Calculated properties

LiAl(CN2)2 (space group C2/m) | hybrid DFT (HSE06) | calculated least direct gap: 5.05 eV